Simulation summary

Formula & Symmetry & System & Functional & Remark & Result \\
\hline
ordered Ta0.75Nb0.25Ru & I4/mmm & pressurized to 12 GPa & SevenNet-l3i5 (machine-learned potential) & - & volume 15.4 Å³/atom \\
zinc tin oxide (ZnSnO2) & P4/nmm & - & DFT-LDA & - & electron effective mass m* 0.31 mₑ \\
Hf3V2N5 & R-3m & - & SevenNet-0 (machine-learned potential) & - & volume 10.3 Å³/atom \\
sodium zinc oxide (NaZnO4) & P2/m & - & DFT (PBEsol) & doubtful: the average over energy may be far from the value at the Fermi level itself, and can even change the other way & D(E) averaged from about 0.2 eV below to about 0.2 eV above EF 0.742 states/eV per atom \\
cubic NbC & - & - & DFT (r2SCAN) & - & D(E) averaged from about 0.2 eV below to about 0.2 eV above EF 0.354 states/eV per atom; Fermi velocity averaged over the Fermi surface 8.436 10⁵ m/s \\
PtGe3Se3Te & P4/mmm & - & DFT (PBE) & doubtful: it includes the strain energy of another functional's geometry & ΔEf -0.10 eV/atom \\
Fe3TeO6 & R3 & - & DFT-LDA & - & net magnetization 0.41 μB/atom \\
ordered Ru2Si0.25Ge0.75 & P-6m2 & with the lattice vectors of Co8SiGe3 & optB88-vdW & doubtful: the average over energy may be far from the value at the Fermi level itself, and can even change the other way & D(E) averaged from about 0.4 eV below to about 0.4 eV above EF 0.998 states/eV per atom \\
tantalum niobium selenide (TaNbSe5) & Cm & uniaxial strain ε = +3% along [001] & DFT (PBE) & - & lattice constant a 10.22 Å; lattice parameter b 8.580 Å; unit-cell edge length c 6.891 Å; density ρ 4.838 g cm⁻³; mean nearest-neighbour distance 2.402 Å; shortest center-to-vertex distance in the Ta coordination polyhedron 2.359 Å \\
ScBSe3 & I-4m2 & biaxial ε∥ = +3%, (001) plane & DFT (PBE) & - & lattice constant a 3.733 Å; unit-cell edge length c 15.52 Å; density ρ 4.494 g cm⁻³; mean nearest-neighbour distance 2.373 Å; shortest center-to-vertex distance in the B coordination polyhedron 2.196 Å; first-shell B bond distance (max.) 2.196 Å \\
CuInTe2 & C2/m & +0.5% biaxial strain in the (100) plane & MACE-MPA-0 (machine-learned potential) & - & strain energy Es 0.249 meV atom⁻¹; average in-plane stress (tensile positive) 0.310 GPa \\
Ga2B3N4As & R3m & - & r2SCAN+rVV10 & - & D(E) averaged from about 0.2 eV below to about 0.2 eV above EF 0.127 states/eV per atom \\
MoAu7 intermetallic & Im-3m & - & DFT (PBE) & - & volume 18.1 Å³/atom \\
ordered GaSe0.5S0.5 & - & two-dimensional crystal & PBE+D3 & - & wavenumber of the lowest-lying optical phonon at the Brillouin zone centre (negative if imaginary) 68.82 cm⁻¹ \\
SiGe & P63/mmc & - & DFT (PBEsol) & - & Fermi velocity averaged over the Fermi surface 11.60 10⁵ m/s \\
Mn3Fe9Co4 intermetallic & Pmmm & - & MEAM (force field) & - & wavenumber of the lowest-lying optical phonon at the Brillouin zone centre (negative if imaginary) 81.37 cm⁻¹ \\